{"formula": "Si(100)-(2×1), with one H on each dimer atom", "case": "etch step (*Ge)2(*GeH)SiH + H2O2(g) → (*Ge)2SiH(OH) + *GeH(OH) (H2O2 breaking the Si-Ge dimer bond; Ge in place of three of the site's Si neighbours), 1.18 nm² cell", "xc": "r2SCAN+rVV10", "zero-point vibrational energy correction to the reaction energy, separated reactants to product [eV]": 0.06}